Task: estimate the r2SCAN+rVV10 result for Cl$_{2}$/Si(100)-(2×1)-Cl (one Cl bonded to each dimer atom) (not dissociated, surface concentration 0.85E14 cm-2) (remark: at best metastable, as a reacted form is lower in r2SCAN+rVV10).
Answer: adsorption-induced deformation energy of the surface 0.00 eV, adsorbate deformation energy 0.00 eV, interaction energy between the distorted adsorbate and distorted surface -0.18 eV, E$_{ads}$,nl (nonlocal dispersion part of the adsorption energy) -0.12 eV, ΔZPE_ads 0.01 eV and highest adsorbate harmonic frequency 550 cm⁻¹

Q: What does PBE0-D3(BJ)//ωB97X-D3(BJ) give for the ion-pair dissociation channel e⁻ + C$_{2}$Cl$_{4}$ → CCl$_{2}$⁻ + CCl$_{2}$⁺ + e⁻ (gas phase) (parent molecule: tetrachloroethylene) (remark: not checked against measurements)?
A: The E$_{th}$ (thermochemical, 0 K) is 12.39 eV.

Q: What does r2SCAN+rVV10 give for a Si atom (in SiH2; bonded to 2 H, and to 2 O and Zr of the surface) of reacted SiH2I2 (split into SiH2 (on O and Zr), I (on Zr) and I (with no bond to the surface)) on hydroxylated monoclinic ZrO$_{2}$ (-111) facet with 4.5 μ-OH groups per nm² (adsorbed at a surface density of 0.75 × 10¹⁴ per cm²) (remark: other products may be lower)?
A: The shortest Si–H bond length is 1.47 Å, the d$_{max}$(Si–H) is 1.51 Å, the shortest Si–O bond length to the surface is 1.64 Å, the distance from Si to the farthest surface O atom bonded to it is 1.66 Å, the length of the Si-Zr bond to the substrate is 3.07 Å and the height h above the top non-H atom of the adsorbate-free slab is 0.8 Å.

Q: What does PBE0-D3(BJ)/SMD//B3LYP-D4 give for the aqueous cleavage of the Si-N bond of Si(NHSiH3)2(OH)-NHSiH3 (a cluster model of silicon nitride) by two HF (3 further explicit waters, etchant at 1 mol/L, its parts already together, associative path) (remark: this method missed its lab check; ωB97M-V's Si-N barriers are far below those from measured etch rates)?
A: The largest free energy barrier at 25 °C measured from the reactants or any preceding minimum is 49.8 kJ mol⁻¹ and the log10 of the per-bond transition state theory rate in s⁻¹ at 25 °C with 1 M preformed etchant complex is 4.1.